Calculated properties

one-shot HSE06 on r2SCAN+rVV10 orbitals and geometries gives a freestanding (010)-oriented monoclinic Hf0.5Zr0.5O2 (P21/c) thin film with a thickness of 6 cation layers (Hf and Zr alternating plane by plane, 1 surface O swapped for 2 Cl apiece on each side of a cell of area 27 Å²) (remark: not checked against measurements; the k-mesh can miss a band edge) an electron affinity (from the bulk band edge, face with the higher vacuum level) of 3.85 eV and an electron affinity (from the bulk band edge, face with the lower vacuum level) of 3.45 eV.